First-principles data

We ran r²SCAN on HfO2: polar orthorhombic HfO2 with 1 H added, in charge state +1, structure 88b0ec and found that its total energy change from the initial state is -0.72 eV.

We ran r²SCAN on Bi5Cu4S10 (space group C2/m) and found that its ΔE_f is -0.36 eV/atom.